Calculated properties

Crystal; Space group; System; Method; Result
GeSiCSn; R3m, no. 160; arsenic substituting for tin, 1 out of 7; PBEsol; "lattice constant a 3.724 Å; lattice constant c 18.22 Å; mean distance from the doped site to its 3 nearest neighbours 2.142 Å; change in volume per atom -0.827 %"
Cd2SeTe; R3m, no. 160; phosphorus substituting for selenium, 1 out of 7; PBE; "lattice constant a 4.501 Å; lattice constant c 22.27 Å; mean distance from the doped site to its 4 nearest neighbours 2.530 Å; change in volume per atom -1.216 %"
SnSi3Ge4; Amm2; Bi substituting for Ge (next to 2 Si and 2 Sn), 1 in 16; PBE; "lattice constant a 4.097 Å; lattice constant b 8.260 Å; lattice constant c 11.62 Å; mean distance from the doped site to its 4 nearest neighbours 2.753 Å; change in volume per atom 2.889 %"
PtNiSi2; P4mm, no. 99; gold substituting for platinum, Au doping level: 25%; PBEsol; "lattice constant a 3.283 Å; lattice constant c 4.875 Å; mean distance from the doped site to its 6 nearest neighbours 2.537 Å; change in volume per atom 1.595 %"